crystal & symmetry & functional & V/N [Å³ per atom] \\
\hline
Hf2Cr3CN4 & R-3m & SevenNet-l3i5 (machine-learned potential) & 10 \\